We ran HSE06 hybrid DFT on CsCu3S2 [P-3m1] (-3% uniaxial strain along [1-100]) and found that its calculated energy gap is 2.5 eV. When MoFeB [Fmmm] is calculated with GGA-PBE, the volume per atom is 11 A^3/atom. We ran r2SCAN+rVV10 on Al2FeMnSn2 [P-4m2, #115] (under biaxial strain of -2.4% in the (001) plane) and found that its density of states within about 0.2 eV of the Fermi energy is 0.549 states/eV per atom, its spin polarisation in the vicinity of the Fermi level is -46.84 % and its largest on-site spin moment is 2.925 Bohr magnetons. When CuAu-ordered AlGaN2 is calculated with HSE06@PBE, the calculated energy gap is 4.2 eV. When N2VW [P63/mmc, #194] (under uniaxial strain of +2.4% in the [11-20] direction) is calculated with GGA-PBE, the volume per atom is 10 A^3/atom. We ran GLLB-SC on zinc-blende AlAs [F-43m, #216] (under biaxial strain of +1.6% in the (110) plane) and found that its calculated energy gap is 2.4 eV. In experiments on unstrained AlAs (F-43m), the band gap is 2.16 eV (approximate). When LaNaO6Zr2 [Fm-3m, #225] is calculated with HSE06 hybrid DFT, the calculated energy gap is 4.4 eV. When InGa5N6 [P3m1] (-1.5% biaxial strain in the (0001) plane) is calculated with r2SCAN meta-GGA, the unit-cell edge length a is 3.195 angstrom, the length of lattice vector c is 16.06 angstrom, the density is 6.404 g cm⁻³, the average nearest-neighbour interatomic distance is 1.954 angstrom, the shortest In–neighbor distance in the first coordination shell is 2.067 angstrom and the maximum first-shell bond length around indium is 2.173 angstrom.